Computed values

Calculations on the (10-17) surface of SrMgZr3CN4 in R3m with r2SCAN yield a specific surface energy of 1.47 J m-2.